| Crystal | Space group | Functional | min. optical phonon freq. at Γ (imag. as negative) [1/cm] |
|---|---|---|---|
| triclinic In2BiKI5Cl | P1, #1 | HSE06 | 26.84 |